{"formula": "MgZrNb2O8", "sg": "P2, no. 3", "case": "Lu(Zr), 1 in 4", "xc": "r2SCAN", "substitutional energy [eV]": 2.5}
{"formula": "Ba3La4O9", "sg": "R3, no. 146", "case": "Y(La) (site 4 of 4), 1 in 8", "xc": "r2SCAN+SOC", "remark": "doubtful: it includes the strain energy of another functional's geometry", "substitutional energy [eV]": -0.9}